r2SCAN+rVV10 run on ferroelectric Pca2_1 Hf0.5Zr0.5O2(001) film sandwiched between Mo(110) electrodes under short-circuit conditions, 8 cation planes thick, ordered alloy, bcc Mo strained to fit the film, abrupt single-domain model, polarization counted from cubic fluorite, with Hf in place of all the outermost cations at its top interface, polarized toward the top interface (remark: not checked against measurements) finished: electron barrier shift ΔΦe at the upper interface (nonstoichiometric minus stoichiometric) = 0.01 eV
r2SCAN+rVV10 run on TiN/o-ZrO2/TiN stack in short circuit ((001)-oriented Pca2_1 film, Ti-terminated (111) electrodes), 8 cation planes thick, rock-salt TiN strained to fit the film, abrupt single-domain model, polarization counted from cubic fluorite, with 1/2 O removed and 1/2 N added for each outermost cation at its top interface, polarized toward the top interface (remark: not checked against measurements; a band edge is near the Fermi level in r2SCAN+rVV10, so carriers may spill into the film; electrons in the film probably pin an interface's barrier; a band edge is near the Fermi level in r2SCAN+rVV10, so carriers may spill into the film in the reference capacitor; electrons in the film probably pin an interface's barrier in the reference capacitor) finished: electron barrier shift ΔΦe at the upper interface (nonstoichiometric minus stoichiometric) = -0.06 eV
PBEsol on r2SCAN+rVV10 geometries run on ferroelectric Pca2_1 HfO2(001) film sandwiched between Mo(110) electrodes under short-circuit conditions, 8 cation planes thick, bcc Mo strained to fit the film, abrupt single-domain model, polarization counted from cubic fluorite, with 1/2 N added for each outermost cation at its top interface, polarized away from the top interface (remark: not checked against measurements) finished: electron barrier shift ΔΦe at the upper interface (nonstoichiometric minus stoichiometric) = 0.00 eV
TASK on r2SCAN+rVV10 geometries run on (0001)-oriented wurtzite-type AlN between Ru(0001) electrodes at zero bias, 8 cation planes thick, hcp Ru strained to fit the film, abrupt single-domain model, with 1/3 H added for each outermost cation at its top interface, polarized away from the top interface (remark: not checked against measurements; sensitive to the k-mesh; sensitive to the k-mesh in the reference capacitor) finished: electron barrier shift ΔΦe at the upper interface (nonstoichiometric minus stoichiometric) = 0.08 eV
RPBE on r2SCAN+rVV10 geometries run on short-circuited Pt(001)/BaTiO3(001)/Pt(001) capacitor with a tetragonal P4mm film, 17 cation planes, TiO2-terminated, fcc Pt strained to the film, abrupt single-domain model, Nb in place of all the outermost cations at the top interface, polarized toward the top interface (remark: not checked against measurements; carriers spilled into the film in r2SCAN+rVV10, so barriers and fields reflect a pinned band edge, not the interface in the reference capacitor) finished: electron barrier shift ΔΦe at the upper interface (nonstoichiometric minus stoichiometric) = 0.84 eV
r2SCAN+rVV10 run on ferroelectric Pca2_1 ZrO2(111) film sandwiched between Ru(0001) electrodes under short-circuit conditions, 6 cation planes thick, hcp Ru strained to fit the film, abrupt single-domain model, polarization counted from cubic fluorite, with 1/2 O removed and 1/2 F added for each outermost cation at its top interface, polarized toward the top interface (remark: not checked against measurements) finished: electron barrier shift ΔΦe at the upper interface (nonstoichiometric minus stoichiometric) = -0.12 eV
r2SCAN+rVV10 run on wurtzite AlN(0001) film sandwiched between two Pt(111) electrodes under short-circuit boundary conditions, 8 cation planes thick, fcc Pt strained to fit the film, abrupt single-domain model, with 1 N added for each outermost cation at its top interface, polarized toward the top interface (remark: not checked against measurements; an electrode reconstructed; an electrode reconstructed in the reference capacitor) finished: electron barrier shift ΔΦe at the upper interface (nonstoichiometric minus stoichiometric) = -1.17 eV
PBEsol on r2SCAN+rVV10 geometries run on a shorted capacitor of polar (Pca21) HfO2 (111) between Ru(0001) electrodes, 6 cation planes thick, hcp Ru strained to fit the film, abrupt single-domain model, polarization counted from cubic fluorite, with 1/2 O added and 1/2 H added for each outermost cation at its top interface, polarized away from the top interface (remark: not checked against measurements) finished: electron barrier shift ΔΦe at the upper interface (nonstoichiometric minus stoichiometric) = 0.39 eV